Computed values

Y2CuAgSe4 (space group C2/m), C2/m order with 100% unlike pairs
functional: MACE-MPA-0 (machine-learned potential)
polycrystalline shear wave velocity: 1.891 km/s
elastic Debye temperature θ_D: 214.8 K